1. Ir7 W1 (space group Fm-3m, No. 225): DFT (r2SCAN) electron-phonon coupling constant λ 0.343, electrons' mean free path at 300 K 9.775 nm
2. Ni1 O6 P2 (space group C2/m, No. 12), fixed NiV2O6 cell: DFT (r2SCAN) (remark: doubtful: it relaxed to a cell whose proportions differ from the given one's by over 8%; without LO-TO splitting) highest zone-center phonon 1251 cm⁻¹
3. As6 Ga5 In3 P2 (space group R3m, No. 160), (0001)-plane biaxial strain: +1.6%, cell clamped out of plane: DFT-PBEsol (remark: without LO-TO splitting) highest zone-center phonon 340 cm⁻¹
4. Al2 As1 In2 P1 Sb2 (space group Fmm2, No. 42), ε_[100] = -1%, uniaxial: DFT-PBEsol energy relative to the unstrained cell 0.690 meV/atom, uniaxial stress, positive in tension -0.803 GPa
5. ScBiS3 (space group R3c), +1.6% uniaxial strain along [1-100], other dimensions held: hybrid DFT (HSE06) mean distance to the nearest neighbour 2.594 Å, shortest distance from Sc to its first shell of neighbours 2.563 Å, longest distance from Sc to its first shell of neighbours 2.645 Å
6. YPt5Te (space group P4/mmm): DFT-PBEsol phonon-limited resistivity at 300 K 29 μΩ cm
7. Au1 C1 N1 O1 (space group Cmcm, No. 63): r2SCAN+D4 electron effective mass 0.79 electron masses
8. Fe2 Ir1 Zn1 (space group P4/mmm, No. 123): BEEF-vdW formation energy -0.1 eV per atom
9. C11b Zr2Pd: optB86b-vdW (remark: without LO-TO splitting) highest zone-center phonon 228 cm⁻¹
10. Co2 Hf1 Si2 (space group I4/mmm, No. 139), (100)-plane biaxial strain: -0.75%: DFT-PBEsol volume 13 Å³ per atom
11. Ca1 O6 Pb2 Sr1 (space group Pmc21, No. 26), fixed SrCaTi2O6 cell: r2SCAN+rVV10 theoretical band gap 2.0 eV
12. Gd6 O12 Te1 (space group R-3, No. 148): SevenNet-l3i5 (machine-learned potential) elastic constant C44 65.16 GPa, Poisson's ratio (Hill average) 0.304, longitudinal speed of sound in a polycrystal 5.355 km/s, transverse speed of sound in a polycrystal 2.844 km/s, elastic Debye temperature 387.8 K
13. Zn4SSe3 (space group Cm): hybrid DFT (HSE06) volume 22 Å³ per atom
14. Mo3 Ta2 (space group Fmmm, No. 69): MACE-MPA-0 (machine-learned potential) bulk modulus 281 GPa
15. C2 N2 Ru3 Ti1 (space group I4/mmm, No. 139): HSE12s theoretical band gap 0.0 eV
16. Al1 B1 N1 P1 (space group Pmc21, No. 26), (100)-plane biaxial strain: -1.5%: GW (G0W0 from r2SCAN) theoretical band gap 1.7 eV
17. Cd5 Ni1 O6 (space group C2/m, No. 12): DFT-PBEsol formation energy -0.9 eV per atom
18. Cs2SrF4 (space group I4/mmm): HISS+SOC lowest optical phonon at the zone centre (negative if imaginary) 17.23 cm⁻¹
19. Ca2AuAg (space group P4/mmm): DFT (r2SCAN) formation energy -0.6 eV per atom
20. Mg2Zn3S2Te3 (space group R3m): hybrid DFT (HSE06) volume 27 Å³ per atom
21. Al2 Ir1 (space group Pmmm, No. 47): HSE12s density of states within about 0.2 eV of the Fermi level 0.241 states/eV per atom
22. La2NBi (space group P4/nmm): hybrid DFT (HSE06) volume 28 Å³ per atom
23. YInSc2Te2 (space group P4mm), +1.6% biaxial strain in the (001) plane: WC density of states within about 0.2 eV of the Fermi level 0.968 states/eV per atom
24. Nb (space group Fddd), at 9 GPa: DFT-PBEsol longest distance from Nb to its first shell of neighbours 2.956 Å, change in volume -4.525 %
25. Ca1 Cs1 Rb1 Se4 Th1 (space group P2/m, No. 10): DFT (r2SCAN) formation energy -2.0 eV per atom
26. Sn2SeS3 (space group R-3m), +1.2% biaxial strain in the (0001) plane: DFT (r2SCAN) (remark: without LO-TO splitting) highest zone-center phonon 309 cm⁻¹
27. Cs2CdH4 (space group I4/mmm): OFR2 volume 20 Å³ per atom
28. Rh3 Ru1 (space group Pm-3m, No. 221): RPA@r2SCAN energy of mixing from Rh and Ru in the Fm-3m structure 22.35 meV/atom
29. F6 Li1 Ru1 (space group R-3, No. 148): hybrid DFT (HSE06) (remark: without LO-TO splitting) highest zone-center phonon 690 cm⁻¹
30. Cd1 Cu1 (space group P-6m2, No. 187): RPA@r2SCAN formation energy 0.1 eV per atom
31. Ba1 F1 Mg1 O4 P1 (space group C2/c, No. 15): DFT-PBEsol (remark: doubtful) hole mass (harmonic mean over directions) 2.145 m_e
32. C2 N3 Ta2 Ti3 (space group P3m1, No. 156), fixed Ta2Mo3C2N3 cell: DFT-PBEsol theoretical band gap 0.0 eV